With OFR2, we obtain for CaLa2Te3 (P-3m1) (shear strain of +3.6% between the [0001] and [1-100] directions) a near-Fermi-level density of states (DOS, window half-width ≈ 0.2 eV) of 0.466 states/eV per atom, an E_strain of 5.952 meV atom⁻¹ and a stress in shear of 1.661 GPa. With GGA-PBEsol, we obtain for TaNi3Al2 (P4/mmm) (keeping the TaIr3Al2 lattice) a near-Fermi-level density of states (DOS, window half-width ≈ 0.2 eV) of 0.822 states/eV per atom, a Drude ħω_p (rms average over x, y and z) of 5.789 eV, an ab-plane unscreened plasma frequency of 6.125 eV, an unscreened plasma frequency along c of 5.048 eV, an orientationally averaged ρλ figure of merit of 7.215 10⁻¹⁶ Ω m² and an in-plane ρλ product of 6.322 10⁻¹⁶ Ω m². Calculations on LaAuGa6 (P4/mmm) ((100) plane strained biaxially by +2%) with HSE yield a near-Fermi-level density of states (DOS, window half-width ≈ 0.2 eV) of 0.193 states/eV per atom, an E_strain of 5.873 meV atom⁻¹ and an average in-plane normal stress (+ tensile, − compressive) of 1.612 GPa. With r²SCAN, we obtain for TiAgZnAl (F-43m) a near-Fermi-level density of states (DOS, window half-width ≈ 0.2 eV) of 0.597 states/eV per atom, a ⟨v_F⟩ of 3.114 10⁵ m/s, a Drude ħω_p (rms average over x, y and z) of 3.636 eV and an orientationally averaged ρλ figure of merit of 15.85 10⁻¹⁶ Ω m². Calculations on ordered Ba0.75Ca0.25 (P4/mmm) with HSE (remark: doubtful: the average over energy may be far from the value at the Fermi level itself, and can even change the other way) yield a near-Fermi-level density of states (DOS, window half-width ≈ 0.2 eV) of 1.109 states/eV per atom. With r2SCAN+SOC, we obtain for Ti2Nb (Cmcm) a near-Fermi-level density of states (DOS, window half-width ≈ 0.2 eV) of 1.214 states/eV per atom. Calculations on Hf3Al2B4 (R32) ([1-100] axis strained uniaxially by -1.6%) with HISS yield a near-Fermi-level density of states (DOS, window half-width ≈ 0.2 eV) of 0.103 states/eV per atom, an E_strain of 3.335 meV atom⁻¹ and a uniaxial tensile stress (negative in compression) of -5.532 GPa. Calculations on Ni5PTe2 (I4/mmm) with LDA (remark: doubtful: it relaxed to a cell whose proportions differ from the given one's by over 8%) yield a near-Fermi-level density of states (DOS, window half-width ≈ 0.2 eV) of 0.740 states/eV per atom. Calculations on SrScIr4 (F-43m) with HISS yield a near-Fermi-level density of states (DOS, window half-width ≈ 0.2 eV) of 0.640 states/eV per atom. Calculations on MgPtCuGa (F-43m) with GGA-PBEsol yield a near-Fermi-level density of states (DOS, window half-width ≈ 0.2 eV) of 0.299 states/eV per atom and a ⟨v_F⟩ of 10.65 10⁵ m/s. Calculations on ZrVC (P21/m) (on the lattice of NbVC) with HSE yield a near-Fermi-level density of states (DOS, window half-width ≈ 0.2 eV) of 0.489 states/eV per atom. With r²SCAN, we obtain for BaSrPtSi (R3m) a near-Fermi-level density of states (DOS, window half-width ≈ 0.2 eV) of 0.734 states/eV per atom, a ⟨v_F⟩ of 3.271 10⁵ m/s, a Drude ħω_p (rms average over x, y and z) of 2.673 eV, an ab-plane unscreened plasma frequency of 3.219 eV, an orientationally averaged ρλ figure of merit of 35.33 10⁻¹⁶ Ω m² and an in-plane ρλ product of 25.28 10⁻¹⁶ Ω m².